Calculated properties

crystal & symmetry & case & theory & density of states within about 0.2 eV of the Fermi level [states/eV per atom] \\
\hline
PdLaGeN & P4/nmm, no. 129 & (100) slab, t$_{film}$ = 5.9 Å & vdW-DF-cx & 0.411 \\